Computed values

zirconium nitride (ZrN) in Fm3̄m, no. 225, [221] tensile deformation with full transverse and shear relaxation
functional: r²SCAN
lowest phonon frequency (over a small supercell's wavevectors without the translations, negative if imaginary, at 22.5% tensile strain): 0.57 THz

amorphous In-Ga-Zn oxide (In:Ga:Zn = 1:3:2), O atom (bonded to 1 Ga and 2 Zn; 2.54 Å from the defect) at an O vacancy with one H 2.2 Å away (charge -1; as H on metal; the missing O was bonded to 3 Ga; the metals nearest to the vacant site are Ga at 1.6 Å, Ga at 1.6 Å, Ga at 2.5 Å, Ga at 3.2 Å and Ga at 3.3 Å)
functional: r²SCAN
remark: such values missed their lab check; a learned potential made the glass; metals trap two of the electrons, and in HSE06 such forms are almost never as stable as charge +1; the sign means little, as η is near 1
quadrupole coupling C_Q of ¹⁷O: 4.48 MHz
field-gradient asymmetry η: 0.91

H migration toward the interior of RuAl at its Al/Ru-terminated (110) facet, 1.3 H nm⁻², initial state: lowest-energy site ≤ 2.15 Å deep, final state: lowest-energy site 2.15–4.3 Å deep
functional: RPBE on rescaled rev-vdW-DF2 geometries
remark: not checked against measurements
overall barrier (without zero-point energy): 0.24 eV

baddeleyite-type hafnium oxide, Feᵢ, N↑ − N↓ equivalent to 4 μB at q = +2 and 3 μB at q = +1
functional: HSE
remark: such energies were too low in their lab check
vertical emission energy if radiative (electron capture at charge +2): 1.33 eV
vertical photoionization energy (electron release from charge +1): 3.20 eV